Computed values

compound & symmetry & system & functional & remark & result \\
\hline
HgTe$_{2}$Zn & Pna2$_{1}$ & - & EV93 & - & calculated band gap 0.61 eV \\
RbScGeBr6 & P312 & (11-20) surface, 14.0 Å film & r2SCAN & - & calculated band gap 3.03 eV \\
Hf$_{4}$S$_{8}$Te$_{2}$Zr & C2/m & ultrathin sheet, 2 layers & r2SCAN & - & E$_{vac}$ − E$_{CBM}$ 5.01 eV \\
N$_{3}$WY & Ama2 & (010) surface, 14.5 Å film & optPBE-vdW & - & E$_{vac}$ − E$_{CBM}$ 3.36 eV \\
Ca$_{2}$O$_{4}$Si & C2/c & (001) surface, 14.9 Å film & r2SCAN & - & E$_{vac}$ − E$_{CBM}$ 2.11 eV \\
GeSi$_{2}$Sn$_{2}$ & P$\bar{1}$ & lead substitutional on tin (next to 1 Ge, 2 Si and 1 Sn), 1 in 12 & PBEsol & - & substitution energy 0.59 eV \\
Hf2NbVN4 & Cm & (010) surface, 7.8 Å film & r2SCAN & - & workfunction 3.55 eV \\
O$_{2}$Zr$_{3}$ & R$\bar{3}$c & - & SCAN & doubtful: it includes the strain energy of another functional's geometry & enthalpy of formation -2.36 eV/atom \\
PdAg2GaF6 & P-1 & neutral He interstitial, 30-atom cell & OFR2 & doubtful: the average over energy may be far from the value at the Fermi level itself, and can even change the other way & N(E) within ~0.4 eV of E$_{F}$ 0.274 states/eV per atom \\
Ga$_{2}$SSe$_{2}$ & I4$_{1}$md & neutral gallium self-interstitial, 50-atom cell, from the pure elements & PET-MAD-S 1.6+D3(BJ) (machine-learned potential) & - & defect formation enthalpy ΔH$_{f}$ 0.48 eV \\
Ba$_{5}$In$_{2}$Zn & Pbam & (010) surface, 14.1 Å film & HSE06 & - & workfunction 2.05 eV \\
Au4Ag & I4/m & - & r2SCAN & - & enthalpy of formation -0.05 eV/atom \\
EuSe$_{2}$ & Immm & - & PBEsol & - & enthalpy of formation -1.37 eV/atom \\
Ge$_{2}$Sr & R$\bar{3}$m & (11$\bar{2}$0) surface, 8.2 Å film & HSE06 & doubtful: it includes the strain energy of another functional's geometry & E$_{surf}$ 0.71 J/m² \\
Ga$_{2}$Sc$_{5}$Te & Fmmm & aluminum substitutional on gallium, 1 in 8 & SevenNet-0 (machine-learned potential) & - & substitution energy 0.51 eV \\
AlTi$_{2}$W & Fm$\bar{3}$m & (110) surface, 11.1 Å film & HSE06 & doubtful: it includes the strain energy of another functional's geometry & E$_{surf}$ 2.45 J/m² \\
O$_{6}$SnTi$_{2}$ & P$\bar{3}$1m & indium substitutional on titanium, 1 in 6 & LDA+U & doubtful: the k-mesh, or the interpolation on it, may be too coarse & total spin magnetic moment of the cell 0.929 μB; maximum local spin moment 0.062 μB \\
BeHgS$_{2}$ & Pmn2$_{1}$ & - & r2SCAN & - & transverse wave speed c$_{T}$ in a polycrystalline solid 2.349 km s⁻¹; elastic Debye temperature θ$_{D}$ 290.9 K \\
HfNNb$_{2}$ & P4/nmm & (100) surface, 4.9 Å film & PBEsol & - & N(E) within ~0.2 eV of E$_{F}$ 0.714 states/eV per atom \\
Mg3Y2Au4 & - & (10-10) film, about 8 Å thick (on the ordered crystal's own axes), with Ag for the outermost Au & r2SCAN & - & workfunction 3.38 eV \\
BaLi$_{2}$SiTe$_{4}$ & I$\bar{4}$2m & (100) surface, 11.2 Å film & LDA & - & calculated minimum direct energy gap 1.210 eV \\
In2CrTeO8 & Cmmm & (010) surface, 10.3 Å film & r2SCAN & doubtful: the gap is so narrow that the bands may be crossed or inverted & calculated band gap 0.04 eV \\
GaSiO3 & P-31m & - & LAK & - & directionally averaged hole effective mass (harmonic mean) 0.617 m0 \\
PtS$_{8}$Sn$_{3}$ & R$\bar{3}$m & - & MACE-MPA-0+D3(BJ) (machine-learned potential) & - & B$_{0}$ 44 GPa \\
Al$_{3}$Mo$_{4}$ & I4/mmm & - & rev-vdW-DF2 & - & N(E) within ~0.4 eV of E$_{F}$ 0.545 states/eV per atom \\
GeNiZr & P6$_{3}$mc & - & PET-OMat-S (machine-learned potential) & without LO-TO splitting & ω$_{max}$(Γ) 251 cm⁻¹ \\
AgGa$_{7}$ & Fm$\bar{3}$m & silicon substitutional on gallium (next to 12 Ga), 1 in 28 & SG4 & doubtful & N(E) within ~0.4 eV of E$_{F}$ 0.390 states/eV per atom \\
GaRuScZr & P4mm & titanium substitutional on scandium, 1 in 8 & PBEsol & - & N(E) within ~0.4 eV of E$_{F}$ 0.457 states/eV per atom \\
GeIn$_{2}$STe$_{2}$ & P3m1 & (11$\bar{2}$0) surface, 6.2 Å film & r2SCAN & - & E$_{vac}$ − E$_{CBM}$ 4.15 eV \\
Al$_{3}$Ge$_{2}$PtY$_{3}$ & P$\bar{6}$2m & (10$\bar{1}$0) surface, 18.0 Å film & LDA & - & N(E) within ~0.2 eV of E$_{F}$ 0.368 states/eV per atom \\
Al$_{4}$EuIrSi$_{2}$ & P4/mmm & manganese substitutional on iridium, 1 in 4 & PBEsol & - & substitution energy 2.45 eV \\
hexagonal GdInO$_{3}$ & - & gallium substitutional on indium, 1 in 6 & r2SCAN & - & calculated widest band gap in the vicinity of the Fermi level 2.462 eV; calculated gap between the highest occupied and lowest unoccupied levels 2.462 eV \\